Computed values

Q: What does HSE06 on r²SCAN geometries give for an O atom (bonded to 1 In, 1 Ga and 1 Zn; 3.06 Å from the defect) at interstitial H (charge -1; as a hydroxyl; nearest metals Ga at 2.4 Å, Zn at 2.6 Å, In at 2.6 Å, Ga at 3.0 Å and Ga at 3.1 Å) in reduced-density amorphous InGaZnO$_4$ (ρ = 4.75 g cm⁻³) (remark: such values missed their lab check; a learned potential made the glass; metals trap two of the electrons, and in HSE06 such forms are almost never as stable as charge +1; includes a lasting rearrangement of the glass)?
A: The quadrupole coupling C_Q of ¹⁷O is 4.14 MHz.